{"formula": "F on a 3-fold site neighboring Y in a 2 nm HfO2 film over a 1.15 nm SiO2 interfacial layer with a +0.2 V dipole layer", "xc": "HSE06 trap levels in a multiphonon trap-assisted tunnelling and Tsu-Esaki device model", "log₁₀ J_G (A cm⁻²)": -2.69}